With LDA on r²SCAN+rVV10 geometries, we obtain for Ti in place of Ga at the 180° domain wall on (21-30) in wurtzite GaN (an IDB* with a kink every 2½ cells, whose step moves those kinks, charge +1, one defect per 87 Å² of wall) (remark: not checked against measurements) a barrier for the same area of wall without the defect of 1.146 eV. Calculations on an Sc_Al + V_N complex at the (21-30)-plane 180° domain wall in wurtzite AlN (IDB* inversion domain boundary, kinks every 2½ unit cells, wall step by motion of these kinks, defect charge +1, positions (0.333, 0.667, 0) and (-0.333, 0.333, 0) in units of the nonpolar parent's lattice vectors, 1 defect per 123 Å² of wall) with r²SCAN+rVV10 (remark: not checked against measurements) yield a barrier for the same area of wall without the defect of 1.518 eV. Calculations on N in place of O at the 180° domain wall on (010) in polar orthorhombic (Pca21) HfO2 (with the tetragonal pattern kept and the polar layers in register, at +1% biaxial strain across the polar axis, charge -1, defect at (0.25, 0.75, 0.25) of the non-polar parent's cell, 3-fold O site, one defect per 53 Å² of wall, wall moving with oxygen staying in its cation tetrahedron) with r²SCAN+rVV10 (remark: not checked against measurements) yield a barrier for the same area of wall without the defect of 0.315 eV.